First-principles data

compound  symmetry  case  functional  mean NN distance [Å]  z_max − z_min of the slab's atomic positions [Å]  shortest interatomic distance [Å]
Ni6MoSi6  P6/mmm  (10-11) surface, 11.0 Å film  PBE  2.343  9.619  2.266